Simulation summary

compound & space group & case & functional & result \\
\hline
Zr$_2$PtS$_6$ & #162 & ε$_{biax}$ = +2% in the (0001) plane, all other strains zero & HSE06+D3 & calculated smallest direct gap 2.301 eV; median energy of the optical transitions 4.994 eV; energy relative to the unstrained cell 6.712 meV/atom; mean in-plane stress, positive in tension 2.462 GPa \\
ZnInGaSe3Te & P1 & - & PBEsol+D3 & calculated smallest direct gap 1.009 eV \\
SrTlO$_6$I & #149 & - & DD-r²SCANH & calculated smallest direct gap 4.615 eV \\
AgNaIn$_2$Te$_4$ & #121 & - & evGW@r²SCAN & calculated smallest direct gap 1.257 eV \\